Simulation summary

formula, symmetry, method, imaginary dielectric function ε_2 (interband only) at 3 eV, imaginary dielectric function ε_2 (interband only) at 5 eV
Ni2RuInC, P4/mmm, DFT (r2SCAN), 7.0, 11